Simulation summary

According to py-sc-fermi, on r2SCAN's energies with HSE06's band edges, BeZnSn2As4 (I-4) (put: In, on: Sn, density: saturated, kelvin: 300, level: hse06-edges) has a log₁₀ of the hole density p (cm⁻³) at 300 K of 19.3 and a Fermi level relative to the VBM at 300 K of -0.02 eV.